First-principles data

[PBEsol] NiPtPdSi3 in R3m: frequency of the lowest Γ-point optical mode (negative values denote imaginary frequencies) = 83.74 cm⁻¹
[r2SCAN] SnIn2MgAs4 in I-42m, external pressure of 1 GPa: frequency of the lowest Γ-point optical mode (negative values denote imaginary frequencies) = 58.66 cm⁻¹
[HSE06] white tin (tin): frequency of the lowest Γ-point optical mode (negative values denote imaginary frequencies) = 47.39 cm⁻¹
[r2SCAN] MnGa2S2Se2 in P1: frequency of the lowest Γ-point optical mode (negative values denote imaginary frequencies) = 85.87 cm⁻¹
[HSE06] ZnCaGe in P4/nmm: frequency of the lowest Γ-point optical mode (negative values denote imaginary frequencies) = 72.35 cm⁻¹
[PET-OMAD-S (machine-learned potential)] Al3PtNb2 in Cmmm: frequency of the lowest Γ-point optical mode (negative values denote imaginary frequencies) = 90.47 cm⁻¹
[SevenNet-0 (machine-learned potential)] GaCu2Zr in Fm-3m, under uniaxial strain of -0.75% in the [111] direction: frequency of the lowest Γ-point optical mode (negative values denote imaginary frequencies) = 104.5 cm⁻¹
[HSE06] Zr2Te in P6_3/mmc: frequency of the lowest Γ-point optical mode (negative values denote imaginary frequencies) = 73.91 cm⁻¹
[PBEsol] RbClF2 in R-3m: frequency of the lowest Γ-point optical mode (negative values denote imaginary frequencies) = 63.11 cm⁻¹, ε∞ (isotropic average) = 2.054, directionally averaged long-wavelength refractive index = 1.433, optical anisotropy Δn (ne − no) = 0.233
[SevenNet-l3i5 (machine-learned potential)] CuLa2O2 in I4/mmm: frequency of the lowest Γ-point optical mode (negative values denote imaginary frequencies) = 42.29 cm⁻¹
[r2SCAN] HgBaO2 in P6_3/mmc: frequency of the lowest Γ-point optical mode (negative values denote imaginary frequencies) = 17.49 cm⁻¹, direction-averaged lattice contribution to the thermal conductivity at 300 K = 6.575 W m-1 K-1, lattice thermal conductivity perpendicular to the c axis at 300 K = 5.367 W m-1 K-1, c-axis phonon thermal conductivity κph at T = 300 K = 8.990 W m-1 K-1, isotopically pure lattice thermal conductivity κ_pure at 300 K, averaged over x, y and z = 6.612 W m-1 K-1
[HSE06] Ir2WV in Cmmm: frequency of the lowest Γ-point optical mode (negative values denote imaginary frequencies) = 99.98 cm⁻¹
[r²SCAN+rVV10] boron nitride in P-6m2: frequency of the lowest Γ-point optical mode (negative values denote imaginary frequencies) = 53.92 cm⁻¹
[Stillinger-Weber (force field)] Cd3Zn3S2Se4 in P3m1, -0.8% uniaxial strain along [1-100]: frequency of the lowest Γ-point optical mode (negative values denote imaginary frequencies) = 36.48 cm⁻¹
[SevenNet-l3i5 (machine-learned potential)] ZrAgCu in I4mm: frequency of the lowest Γ-point optical mode (negative values denote imaginary frequencies) = 138.4 cm⁻¹
[PBEsol] CaSrSe6 in P-4, using the SrCaS6 cell parameters: frequency of the lowest Γ-point optical mode (negative values denote imaginary frequencies) = 75.49 cm⁻¹